DFT results

Compound; Symmetry; System; Method; Remark; Surface energy per unit area [J/m^2]
Ba3Mg2; P4/mmm; (101) surface, 4.2 Å film; DFT-r2SCAN; -; 0.48
Ti3Zn2Ga; #123; (110)-oriented surface, 4.0-Å-thick slab; DFT-PBEsol; -; 1.83
BaPd2Au; #166; (11-20)-oriented surface, 6.9-Å-thick slab; DFT-HSE06; doubtful: it includes the strain energy of another functional's geometry; 0.80
hexagonal ZrO; -; (10-10)-oriented surface, 7.6-Å-thick slab; HISS; doubtful: it includes the strain energy of another functional's geometry; 2.66